Relaxed structures from a DFT study of Si2N2O (Cmc21); sinoite structure, axes c < b < a, in shear on (001) along [110]

They can include metastable forms, forms that only their symmetry keeps from distorting, and reference structures, such as a clean host or a free molecule. Many lattices were held, and may come from another functional.

The crystal (4 N, 2 O and 4 Si atoms), relaxed in r2SCAN with its shear strain held at 1.4% and its other strains free:
10
Lattice="2.3286 -4.6751 0 5.2225 0 0 0.068 -0.0199 4.8533" pbc="T T T"
N 5.555 -4.237 0.613
N 1.295 -1.603 0.616
O 2.959 -3.693 1.112
Si 6.67 -3.149 1.361
Si 1.789 -0.127 1.372
N 6.306 -3.087 3.04
N 2.05 -0.449 3.042
O 4.661 -1.007 3.543
Si 5.832 -4.568 3.789
Si 0.95 -1.547 3.799

The crystal (4 N, 2 O and 4 Si atoms), relaxed in r2SCAN with its shear strain held at 3.5% and its other strains free:
10
Lattice="2.3271 -4.6767 0 5.2193 0 0 0.1699 -0.05 4.8525" pbc="T T T"
N 5.566 -4.238 0.612
N 1.307 -1.608 0.617
O 2.983 -3.705 1.108
Si 6.692 -3.159 1.353
Si 1.815 -0.136 1.379
N 6.364 -3.107 3.038
N 2.115 -0.465 3.043
O 4.735 -1.033 3.543
Si 5.906 -4.592 3.782
Si 1.028 -1.571 3.808

The crystal (4 N, 2 O and 4 Si atoms), relaxed in r2SCAN with its shear strain held at 7% and its other strains free:
10
Lattice="2.3217 -4.6832 0 5.2101 0 0 0.3398 -0.0993 4.8487" pbc="T T T"
N 5.58 -4.242 0.608
N 1.327 -1.618 0.62
O 3.019 -3.732 1.1
Si 6.722 -3.176 1.339
Si 1.856 -0.151 1.39
N 6.455 -3.141 3.034
N 2.223 -0.493 3.043
O 4.856 -1.074 3.542
Si 6.025 -4.633 3.769
Si 1.157 -1.612 3.82

The crystal (4 N, 2 O and 4 Si atoms), relaxed in r2SCAN with its shear strain held at 10.5% and its other strains free:
10
Lattice="2.3121 -4.6939 0 5.1952 0 0 0.5096 -0.1464 4.8421" pbc="T T T"
N 5.586 -4.248 0.605
N 1.346 -1.63 0.621
O 3.049 -3.764 1.09
Si 6.742 -3.194 1.326
Si 1.897 -0.168 1.402
N 6.536 -3.175 3.029
N 2.329 -0.521 3.041
O 4.971 -1.112 3.536
Si 6.136 -4.675 3.755
Si 1.287 -1.654 3.83

The crystal (4 N, 2 O and 4 Si atoms), relaxed in r2SCAN with its shear strain held at 14% and its other strains free:
10
Lattice="2.2993 -4.7087 0 5.1736 0 0 0.6795 -0.1902 4.8338" pbc="T T T"
N 5.585 -4.256 0.602
N 1.365 -1.643 0.623
O 3.073 -3.801 1.078
Si 6.752 -3.214 1.314
Si 1.935 -0.187 1.413
N 6.607 -3.209 3.024
N 2.433 -0.549 3.036
O 5.08 -1.147 3.528
Si 6.239 -4.716 3.741
Si 1.416 -1.694 3.839

The crystal (4 N, 2 O and 4 Si atoms), relaxed in r2SCAN with its shear strain held at 17.5% and its other strains free:
10
Lattice="2.2852 -4.7269 0 5.1469 0 0 0.8494 -0.2311 4.823" pbc="T T T"
N 5.579 -4.265 0.599
N 1.385 -1.659 0.623
O 3.094 -3.844 1.065
Si 6.756 -3.235 1.302
Si 1.972 -0.206 1.424
N 6.67 -3.241 3.018
N 2.537 -0.576 3.029
O 5.185 -1.18 3.514
Si 6.338 -4.757 3.727
Si 1.546 -1.733 3.845

The crystal (4 N, 2 O and 4 Si atoms), relaxed in r2SCAN with its shear strain held at 21% and its other strains free:
10
Lattice="2.2679 -4.7492 0 5.1157 0 0 1.0193 -0.2667 4.8101" pbc="T T T"
N 5.567 -4.277 0.595
N 1.405 -1.676 0.621
O 3.109 -3.895 1.053
Si 6.752 -3.257 1.292
Si 2.008 -0.227 1.433
N 6.725 -3.27 3.012
N 2.641 -0.601 3.02
O 5.286 -1.206 3.5
Si 6.43 -4.794 3.713
Si 1.677 -1.768 3.849

The crystal (4 N, 2 O and 4 Si atoms), relaxed in r2SCAN with its shear strain held at 24.5% and its other strains free:
10
Lattice="2.2479 -4.7762 0 5.0802 0 0 1.1892 -0.2991 4.7948" pbc="T T T"
N 5.547 -4.288 0.592
N 1.427 -1.695 0.617
O 3.115 -3.957 1.041
Si 6.741 -3.28 1.283
Si 2.043 -0.25 1.443
N 6.772 -3.297 3.008
N 2.747 -0.626 3.006
O 5.384 -1.226 3.481
Si 6.517 -4.831 3.697
Si 1.809 -1.802 3.85

The crystal (4 N, 2 O and 4 Si atoms), relaxed in r2SCAN with its shear strain held at 26.25% and its other strains free:
10
Lattice="2.2353 -4.7976 0 5.0639 0 0 1.2741 -0.3185 4.786" pbc="T T T"
N 5.522 -4.289 0.589
N 1.448 -1.714 0.611
O 3.098 -4.022 1.041
Si 6.729 -3.3 1.279
Si 2.061 -0.269 1.446
N 6.789 -3.312 3.005
N 2.811 -0.647 2.993
O 5.446 -1.223 3.475
Si 6.561 -4.853 3.689
Si 1.881 -1.822 3.849

The crystal (4 N, 2 O and 4 Si atoms), relaxed in r2SCAN with its shear strain held at 31.5% and its other strains free:
10
Lattice="2.0727 -4.8901 0 4.9234 0 0 1.5289 -0.4329 4.7269" pbc="T T T"
N 1.624 -1.844 0.526
N 5.101 -4.131 0.603
O 2.707 -4.585 1.016
Si 6.52 -3.408 1.245
Si 2.091 -0.38 1.425
N 2.992 -0.705 2.906
N 6.765 -3.359 2.953
Si 6.52 -4.907 3.64
O 5.555 -1.222 3.562
Si 2.127 -1.897 3.83

The crystal (4 N, 2 O and 4 Si atoms), relaxed in r2SCAN with its shear strain held at 28.93% and its other strains free:
10
Lattice="2.1689 -4.86 0 5.0133 0 0 1.4042 -0.3697 4.7667" pbc="T T T"
N 5.322 -4.204 0.589
N 1.554 -1.786 0.566
O 2.904 -4.345 1.038
Si 6.646 -3.364 1.266
Si 2.087 -0.331 1.437
N 2.928 -0.688 2.945
N 6.784 -3.335 2.986
O 5.54 -1.199 3.549
Si 6.574 -4.885 3.671
Si 2.021 -1.861 3.843

The crystal (4 N, 2 O and 4 Si atoms), relaxed in r2SCAN with its shear strain held at 28% and its other strains free:
10
Lattice="2.2179 -4.8239 0 5.0455 0 0 1.359 -0.3393 4.7763" pbc="T T T"
N 5.476 -4.277 0.587
N 1.48 -1.739 0.599
O 3.059 -4.12 1.041
Si 6.712 -3.325 1.275
Si 2.08 -0.293 1.448
N 6.803 -3.326 3.001
N 2.879 -0.668 2.975
O 5.511 -1.215 3.482
Si 6.6 -4.873 3.679
Si 1.96 -1.841 3.846

The crystal (4 N, 2 O and 4 Si atoms), relaxed in PBEsol with its shear strain held at 1.4% and its other strains free:
10
Lattice="2.3444 -4.6946 0 5.2467 0 0 0.0681 -0.021 4.8663" pbc="T T T"
N 5.586 -4.254 0.617
N 1.302 -1.609 0.62
O 2.98 -3.703 1.109
Si 6.707 -3.163 1.366
Si 1.796 -0.126 1.376
N 6.339 -3.102 3.05
N 2.059 -0.451 3.053
O 4.68 -1.017 3.546
Si 5.865 -4.59 3.8
Si 0.954 -1.554 3.81

The crystal (4 N, 2 O and 4 Si atoms), relaxed in PBEsol with its shear strain held at 3.5% and its other strains free:
10
Lattice="2.3427 -4.6962 0 5.2439 0 0 0.1703 -0.0509 4.8651" pbc="T T T"
N 5.598 -4.256 0.616
N 1.314 -1.614 0.621
O 3.004 -3.715 1.105
Si 6.729 -3.172 1.357
Si 1.822 -0.134 1.383
N 6.398 -3.122 3.048
N 2.124 -0.467 3.054
O 4.755 -1.043 3.546
Si 5.939 -4.614 3.792
Si 1.032 -1.578 3.818

The crystal (4 N, 2 O and 4 Si atoms), relaxed in PBEsol with its shear strain held at 7% and its other strains free:
10
Lattice="2.3369 -4.7023 0 5.2344 0 0 0.3407 -0.1001 4.8615" pbc="T T T"
N 5.611 -4.26 0.613
N 1.334 -1.624 0.624
O 3.039 -3.742 1.096
Si 6.758 -3.189 1.343
Si 1.864 -0.15 1.395
N 6.488 -3.155 3.044
N 2.232 -0.495 3.054
O 4.876 -1.084 3.544
Si 6.057 -4.655 3.78
Si 1.162 -1.619 3.831

The crystal (4 N, 2 O and 4 Si atoms), relaxed in PBEsol with its shear strain held at 10.5% and its other strains free:
10
Lattice="2.3279 -4.7127 0 5.2189 0 0 0.511 -0.1487 4.8549" pbc="T T T"
N 5.617 -4.266 0.61
N 1.353 -1.636 0.626
O 3.07 -3.774 1.085
Si 6.778 -3.207 1.33
Si 1.903 -0.168 1.407
N 6.57 -3.19 3.039
N 2.338 -0.524 3.051
O 4.991 -1.123 3.538
Si 6.168 -4.697 3.766
Si 1.291 -1.661 3.842

The crystal (4 N, 2 O and 4 Si atoms), relaxed in PBEsol with its shear strain held at 14% and its other strains free:
10
Lattice="2.3146 -4.7275 0 5.1979 0 0 0.6813 -0.1938 4.8455" pbc="T T T"
N 5.616 -4.274 0.607
N 1.372 -1.65 0.627
O 3.094 -3.813 1.073
Si 6.789 -3.228 1.317
Si 1.941 -0.188 1.419
N 6.641 -3.224 3.033
N 2.444 -0.553 3.047
O 5.102 -1.158 3.527
Si 6.271 -4.739 3.751
Si 1.421 -1.702 3.85

The crystal (4 N, 2 O and 4 Si atoms), relaxed in PBEsol with its shear strain held at 17.5% and its other strains free:
10
Lattice="2.3002 -4.7457 0 5.1704 0 0 0.8517 -0.2367 4.8344" pbc="T T T"
N 5.608 -4.284 0.604
N 1.393 -1.666 0.627
O 3.114 -3.857 1.059
Si 6.791 -3.249 1.307
Si 1.976 -0.208 1.43
N 6.705 -3.257 3.028
N 2.548 -0.581 3.04
O 5.207 -1.191 3.512
Si 6.37 -4.781 3.737
Si 1.552 -1.742 3.857

The crystal (4 N, 2 O and 4 Si atoms), relaxed in PBEsol with its shear strain held at 21% and its other strains free:
10
Lattice="2.2824 -4.7678 0 5.1391 0 0 1.022 -0.273 4.8206" pbc="T T T"
N 5.595 -4.296 0.6
N 1.413 -1.682 0.625
O 3.127 -3.909 1.045
Si 6.785 -3.271 1.296
Si 2.011 -0.229 1.441
N 6.76 -3.286 3.023
N 2.654 -0.607 3.029
O 5.309 -1.216 3.494
Si 6.463 -4.819 3.722
Si 1.683 -1.777 3.861

The crystal (4 N, 2 O and 4 Si atoms), relaxed in PBEsol with its shear strain held at 24.5% and its other strains free:
10
Lattice="2.2616 -4.7954 0 5.1053 0 0 1.1924 -0.3073 4.8032" pbc="T T T"
N 5.574 -4.309 0.596
N 1.436 -1.704 0.62
O 3.13 -3.976 1.033
Si 6.773 -3.296 1.287
Si 2.046 -0.255 1.451
N 6.807 -3.314 3.017
N 2.763 -0.634 3.014
O 5.414 -1.233 3.47
Si 6.55 -4.857 3.705
Si 1.817 -1.811 3.861

The crystal (4 N, 2 O and 4 Si atoms), relaxed in PBEsol with its shear strain held at 28% and its other strains free:
10
Lattice="2.232 -4.8401 0 5.0767 0 0 1.3627 -0.3542 4.7806" pbc="T T T"
N 5.511 -4.308 0.595
N 1.483 -1.749 0.605
O 3.08 -4.13 1.032
Si 6.749 -3.344 1.28
Si 2.081 -0.303 1.463
N 6.833 -3.343 3.01
N 2.902 -0.684 2.982
O 5.556 -1.211 3.447
Si 6.636 -4.902 3.685
Si 1.969 -1.852 3.855

The crystal (4 N, 2 O and 4 Si atoms), relaxed in PBEsol with its shear strain held at 26.25% and its other strains free:
10
Lattice="2.2476 -4.8175 0 5.0912 0 0 1.2775 -0.3308 4.7929" pbc="T T T"
N 5.545 -4.309 0.595
N 1.46 -1.726 0.613
O 3.108 -4.05 1.033
Si 6.762 -3.319 1.283
Si 2.064 -0.277 1.456
N 6.822 -3.33 3.014
N 2.831 -0.659 2.999
O 5.484 -1.225 3.463
Si 6.594 -4.88 3.695
Si 1.892 -1.833 3.859

The crystal (4 N, 2 O and 4 Si atoms), relaxed in PBEsol with its shear strain held at 31.5% and its other strains free, with forces of up to 0.11 eV/Å left:
10
Lattice="2.0629 -4.8895 0 4.9464 0 0 1.533 -0.5051 4.7058" pbc="T T T"
N 1.662 -1.869 0.517
N 5.077 -4.115 0.622
O 2.667 -4.659 0.965
Si 6.538 -3.432 1.239
Si 2.091 -0.406 1.434
N 6.819 -3.399 2.944
N 3 -0.732 2.906
O 5.57 -1.277 3.515
Si 6.527 -4.949 3.626
Si 2.134 -1.927 3.841

The crystal (4 N, 2 O and 4 Si atoms), relaxed in PBEsol with its shear strain held at 29.75% and its other strains free:
10
Lattice="2.1241 -4.8898 0 4.9864 0 0 1.4479 -0.4249 4.7492" pbc="T T T"
N 1.628 -1.833 0.537
N 5.19 -4.147 0.602
O 2.764 -4.549 1.011
Si 6.6 -3.405 1.255
Si 2.087 -0.367 1.434
N 2.957 -0.7 2.931
N 6.807 -3.363 2.97
O 5.548 -1.232 3.562
Si 6.55 -4.917 3.657
Si 2.069 -1.888 3.85

The crystal (4 N, 2 O and 4 Si atoms), relaxed in PBEsol with its shear strain held at 28.88% and its other strains free:
10
Lattice="2.1638 -4.8828 0 5.0182 0 0 1.4055 -0.3963 4.7666" pbc="T T T"
N 5.277 -4.182 0.597
N 1.599 -1.813 0.553
O 2.843 -4.459 1.024
Si 6.648 -3.39 1.263
Si 2.084 -0.35 1.44
N 2.938 -0.694 2.946
N 6.813 -3.352 2.983
O 5.551 -1.211 3.556
Si 6.575 -4.909 3.671
Si 2.035 -1.874 3.854

The crystal (4 N, 2 O and 4 Si atoms), relaxed in PBEsol with its shear strain held at 28.44% and its other strains free:
10
Lattice="2.1811 -4.8755 0 5.0357 0 0 1.3841 -0.3834 4.7727" pbc="T T T"
N 5.324 -4.203 0.595
N 1.579 -1.8 0.564
O 2.886 -4.4 1.026
Si 6.672 -3.381 1.268
Si 2.082 -0.339 1.444
N 6.818 -3.348 2.99
N 2.927 -0.689 2.954
O 5.55 -1.207 3.544
Si 6.586 -4.905 3.677
Si 2.015 -1.866 3.855

The crystal (4 N, 2 O and 4 Si atoms), relaxed in PBEsol with its shear strain held at 28% and its other strains free:
10
Lattice="2.227 -4.8476 0 5.0739 0 0 1.3627 -0.3581 4.7808" pbc="T T T"
N 5.482 -4.288 0.593
N 1.502 -1.757 0.597
O 3.048 -4.179 1.032
Si 6.74 -3.35 1.278
Si 2.083 -0.308 1.457
N 6.834 -3.345 3.008
N 2.907 -0.685 2.976
O 5.557 -1.211 3.474
Si 6.632 -4.903 3.683
Si 1.977 -1.855 3.855

The crystal (4 N, 2 O and 4 Si atoms), relaxed in RPBE with its shear strain held at 1.4% and its other strains free:
10
Lattice="2.3602 -4.7397 0 5.294 0 0 0.0689 -0.0201 4.9204" pbc="T T T"
N 5.619 -4.282 0.615
N 1.329 -1.63 0.617
O 2.991 -3.757 1.143
Si 6.757 -3.194 1.379
Si 1.815 -0.133 1.389
N 6.376 -3.126 3.076
N 2.089 -0.467 3.077
O 4.733 -1.008 3.607
Si 5.911 -4.627 3.84
Si 0.968 -1.567 3.85

The crystal (4 N, 2 O and 4 Si atoms), relaxed in RPBE with its shear strain held at 3.5% and its other strains free:
10
Lattice="2.3585 -4.7413 0 5.2914 0 0 0.1722 -0.0487 4.9196" pbc="T T T"
N 5.631 -4.283 0.614
N 1.341 -1.634 0.618
O 3.015 -3.77 1.139
Si 6.78 -3.203 1.371
Si 1.841 -0.142 1.396
N 6.435 -3.144 3.074
N 2.156 -0.482 3.078
O 4.809 -1.032 3.608
Si 5.987 -4.649 3.834
Si 1.047 -1.59 3.858

The crystal (4 N, 2 O and 4 Si atoms), relaxed in RPBE with its shear strain held at 7% and its other strains free:
10
Lattice="2.3531 -4.7476 0 5.2818 0 0 0.3444 -0.0957 4.9162" pbc="T T T"
N 5.645 -4.286 0.612
N 1.36 -1.644 0.621
O 3.051 -3.796 1.13
Si 6.81 -3.22 1.358
Si 1.884 -0.157 1.407
N 6.526 -3.176 3.071
N 2.264 -0.509 3.078
O 4.931 -1.072 3.607
Si 6.107 -4.689 3.822
Si 1.179 -1.629 3.871

The crystal (4 N, 2 O and 4 Si atoms), relaxed in RPBE with its shear strain held at 10.5% and its other strains free:
10
Lattice="2.3446 -4.7584 0 5.2663 0 0 0.5167 -0.142 4.9098" pbc="T T T"
N 5.651 -4.292 0.609
N 1.379 -1.656 0.622
O 3.082 -3.828 1.119
Si 6.831 -3.238 1.345
Si 1.924 -0.174 1.418
N 6.609 -3.21 3.066
N 2.372 -0.536 3.075
O 5.047 -1.11 3.601
Si 6.221 -4.73 3.809
Si 1.31 -1.67 3.88

The crystal (4 N, 2 O and 4 Si atoms), relaxed in RPBE with its shear strain held at 14% and its other strains free:
10
Lattice="2.332 -4.7732 0 5.245 0 0 0.6889 -0.1848 4.9013" pbc="T T T"
N 5.651 -4.299 0.607
N 1.398 -1.67 0.623
O 3.107 -3.867 1.107
Si 6.842 -3.258 1.333
Si 1.963 -0.193 1.429
N 6.682 -3.243 3.062
N 2.478 -0.563 3.07
O 5.159 -1.144 3.592
Si 6.326 -4.77 3.795
Si 1.442 -1.709 3.888

The crystal (4 N, 2 O and 4 Si atoms), relaxed in RPBE with its shear strain held at 17.5% and its other strains free:
10
Lattice="2.3163 -4.7926 0 5.2183 0 0 0.8611 -0.2244 4.89" pbc="T T T"
N 5.642 -4.308 0.604
N 1.419 -1.685 0.623
O 3.125 -3.913 1.093
Si 6.845 -3.279 1.322
Si 2 -0.212 1.439
N 6.746 -3.274 3.057
N 2.584 -0.59 3.062
O 5.266 -1.175 3.578
Si 6.426 -4.81 3.781
Si 1.575 -1.747 3.894

The crystal (4 N, 2 O and 4 Si atoms), relaxed in RPBE with its shear strain held at 21% and its other strains free:
10
Lattice="2.3013 -4.8156 0 5.187 0 0 1.0333 -0.2613 4.8766" pbc="T T T"
N 5.63 -4.319 0.601
N 1.441 -1.703 0.62
O 3.139 -3.967 1.08
Si 6.841 -3.301 1.312
Si 2.035 -0.233 1.449
N 6.805 -3.305 3.053
N 2.692 -0.615 3.051
O 5.371 -1.202 3.562
Si 6.524 -4.849 3.766
Si 1.709 -1.784 3.897

The crystal (4 N, 2 O and 4 Si atoms), relaxed in RPBE with its shear strain held at 24.5% and its other strains free:
10
Lattice="2.2834 -4.843 0 5.1524 0 0 1.2056 -0.2927 4.8605" pbc="T T T"
N 5.611 -4.329 0.598
N 1.464 -1.725 0.617
O 3.145 -4.034 1.068
Si 6.833 -3.326 1.304
Si 2.071 -0.257 1.458
N 6.856 -3.33 3.049
N 2.801 -0.64 3.036
O 5.474 -1.218 3.543
Si 6.616 -4.884 3.75
Si 1.845 -1.816 3.897

The crystal (4 N, 2 O and 4 Si atoms), relaxed in RPBE with its shear strain held at 28% and its other strains free:
10
Lattice="2.2605 -4.8799 0 5.1141 0 0 1.3778 -0.3261 4.8416" pbc="T T T"
N 5.568 -4.335 0.594
N 1.498 -1.756 0.607
O 3.121 -4.144 1.062
Si 6.81 -3.36 1.296
Si 2.104 -0.291 1.467
N 6.893 -3.354 3.043
N 2.923 -0.671 3.013
O 5.59 -1.216 3.522
Si 6.703 -4.921 3.733
Si 1.99 -1.849 3.894

The crystal (4 N, 2 O and 4 Si atoms), relaxed in RPBE with its shear strain held at 31.5% and its other strains free:
10
Lattice="2.1628 -4.9455 0 5.0281 0 0 1.55 -0.4094 4.7955" pbc="T T T"
N 5.296 -4.23 0.605
N 1.619 -1.845 0.552
O 2.862 -4.539 1.039
Si 6.685 -3.437 1.272
Si 2.127 -0.368 1.454
N 3.055 -0.715 2.949
N 6.894 -3.389 3.007
O 5.678 -1.217 3.573
Si 6.696 -4.964 3.693
Si 2.161 -1.903 3.877

The crystal (4 N, 2 O and 4 Si atoms), relaxed in RPBE with its shear strain held at 35% and its other strains free:
10
Lattice="2.0767 -4.9637 0 4.9515 0 0 1.7222 -0.5165 4.7236" pbc="T T T"
N 1.679 -1.905 0.519
N 5.113 -4.184 0.631
O 2.702 -4.744 0.99
Si 6.59 -3.489 1.247
Si 2.141 -0.435 1.453
N 3.154 -0.757 2.9
N 6.932 -3.437 2.962
O 5.74 -1.268 3.497
Si 6.694 -5.012 3.638
Si 2.304 -1.958 3.854

The crystal (4 N, 2 O and 4 Si atoms), relaxed in RPBE with its shear strain held at 28.77% and its other strains free:
10
Lattice="2.2449 -4.8974 0 5.1034 0 0 1.4157 -0.3423 4.8345" pbc="T T T"
N 5.517 -4.311 0.594
N 1.527 -1.776 0.595
O 3.07 -4.234 1.06
Si 6.793 -3.379 1.293
Si 2.113 -0.309 1.465
N 6.897 -3.362 3.038
N 2.96 -0.685 2.999
O 5.622 -1.21 3.539
Si 6.713 -4.932 3.726
Si 2.03 -1.861 3.892

The crystal (4 N, 2 O and 4 Si atoms), relaxed in RPBE with its shear strain held at 29.54% and its other strains free:
10
Lattice="2.2312 -4.913 0 5.0884 0 0 1.4536 -0.3556 4.8274" pbc="T T T"
N 5.472 -4.294 0.595
N 1.552 -1.794 0.585
O 3.026 -4.313 1.059
Si 6.774 -3.394 1.289
Si 2.12 -0.324 1.463
N 6.9 -3.368 3.033
N 2.991 -0.694 2.986
O 5.647 -1.206 3.551
Si 6.722 -4.941 3.719
Si 2.069 -1.871 3.889
